Calculated properties

In8PN3As4 [R3m, #160] | DFT (r2SCAN) (remark: doubtful: it includes the strain energy of another functional's geometry) | formation energy: -0.1 eV per atom
CdMg3S2Se2 [Cmm2, #35] | DFT (r2SCAN) (remark: doubtful: it includes the strain energy of another functional's geometry) | formation energy: -1.4 eV per atom
InGaAl4N6 [Cm, #8] | DFT (PBE) (remark: doubtful: it includes the strain energy of another functional's geometry) | formation energy: -1.1 eV per atom
WGe [P213] | DFT (r2SCAN) | formation energy: 0.2 eV per atom